Task: estimate the RPBE result for PtAl2 (space group Fm-3m) (fluorite-type structure, in shear on (111) along [11-2], other stresses relaxed) (remark: past the first instability in r2SCAN).
Answer: shear stress based on instantaneous area at a shear strain γ of 33.2% 9.68 GPa

Task: estimate the RPBE result for ScN (space group Fm-3m, no. 225) (under (001)[110] shear, all other stress components relaxed).
Answer: shear stress based on instantaneous area at a shear strain γ of 1.4% 2.27 GPa, shear stress based on instantaneous area at a shear strain γ of 3.5% 5.65 GPa, shear stress based on instantaneous area at a shear strain γ of 7% 11.1 GPa, shear stress based on instantaneous area at a shear strain γ of 10.5% 16.1 GPa, shear stress based on instantaneous area at a shear strain γ of 14% 20.3 GPa and shear stress based on instantaneous area at a shear strain γ of 17.5% 23.6 GPa

Q: What does PBEsol give for ZrC (space group Fm-3m, no. 225) (under (111)[11-2] shear, all other stress components relaxed) (remark: past the first instability in r2SCAN)?
A: The shear stress based on instantaneous area at a shear strain γ of 17.5% is 30.7 GPa, the shear stress based on instantaneous area at a shear strain γ of 21% is 35.8 GPa, the shear stress based on instantaneous area at a shear strain γ of 24.5% is 40.0 GPa, the shear stress based on instantaneous area at a shear strain γ of 28% is 43.7 GPa, the shear stress based on instantaneous area at a shear strain γ of 31.5% is 46.6 GPa and the shear stress based on instantaneous area at a shear strain γ of 35% is 48.8 GPa.

Task: estimate the PBEsol result for an ordered substitutional alloy with N occupying 1/16 of the Si sites in Si (space group Fd-3m, no. 227) (electrically neutral R3m cell of Si15N, shear loading along [11-2] on (111), fully relaxed apart from the imposed shear) (remark: the structure may change to another form before the highest stress; the cell distorts with no load, and only one orientation of that was followed).
Answer: shear stress based on instantaneous area at a shear strain γ of 32.8% 3.83 GPa

Task: estimate the r2SCAN result for Al3Ta (space group I4/mmm, no. 139) (D0₂₂, shear (110)/[1-11], all other stress components relaxed).
Answer: shear stress based on instantaneous area at a shear strain γ of 1.4% 1.47 GPa, shear stress based on instantaneous area at a shear strain γ of 3.5% 3.66 GPa, shear stress based on instantaneous area at a shear strain γ of 7% 7.16 GPa, shear stress based on instantaneous area at a shear strain γ of 10.5% 10.3 GPa, shear stress based on instantaneous area at a shear strain γ of 14% 12.7 GPa and shear stress based on instantaneous area at a shear strain γ of 17.5% 14.5 GPa

Task: estimate the r2SCAN result for RuO2 (space group P42/mnm) (rutile-type structure, in shear on (001) along [010], other stresses relaxed).
Answer: shear stress based on instantaneous area at a shear strain γ of 21% 25.0 GPa, shear stress based on instantaneous area at a shear strain γ of 24.5% 28.6 GPa, shear stress based on instantaneous area at a shear strain γ of 28% 31.9 GPa, shear stress based on instantaneous area at a shear strain γ of 31.5% 34.6 GPa, shear stress based on instantaneous area at a shear strain γ of 33.7% 35.6 GPa and shear stress based on instantaneous area at a shear strain γ of 35% 35.6 GPa

Q: What does r2SCAN give for BAs (space group F-43m, no. 216) ((111)[11-2] shear at a constant hydrostatic pressure of 4 GPa, other stress components relaxed, stress and strain relative to the hydrostatic state)?
A: The shear stress based on instantaneous area at a shear strain γ of 21% is 17.6 GPa, the shear stress based on instantaneous area at a shear strain γ of 24.5% is 18.7 GPa, the shear stress based on instantaneous area at a shear strain γ of 28% is 19.7 GPa, the shear stress based on instantaneous area at a shear strain γ of 31.5% is 20.2 GPa, the shear stress based on instantaneous area at a shear strain γ of 35% is 20.9 GPa and the shear stress based on instantaneous area at a shear strain γ of 38.5% is 21.2 GPa.

Task: estimate the r2SCAN result for Al3Ti (space group I4/mmm, no. 139) (D0₂₂, shear (010)/[100], all other stress components relaxed).
Answer: shear stress based on instantaneous area at a shear strain γ of 21% 21.3 GPa, shear stress based on instantaneous area at a shear strain γ of 24.5% 21.7 GPa and shear stress based on instantaneous area at a shear strain γ of 28% 21.0 GPa